Calculated properties

| Compound | Symmetry | Case | Method | Surface energy per unit area [J m⁻²] |
|---|---|---|---|---|
| Zr₄W₃Re₅ | R3̄m, #166 | (022̄1) surface plane | DFT-r2SCAN | 2.99 |
| Sc4Zr3O12 | P-1 | (01-4) surface | DFT-r2SCAN | 1.15 |